First-principles data

When interstitial O near the interface of Al2O3 on As-terminated In0.5Ga0.5As(001) (3.1 Å into the In0.5Ga0.5As from interface 1, the upper As-terminated (001) face of In0.5Ga0.5As against Al2O3, bonded to 1 As + 1 Ga at charge 0, bonded to 1 Al + 1 Ga at charge -2) is calculated with HSE06 (remark: one site in one model; its depth differs with its charge; this method missed its lab check), the isotropic As-75 hyperfine coupling of the atom with the most spin (charge state -1) is 126.4 MHz.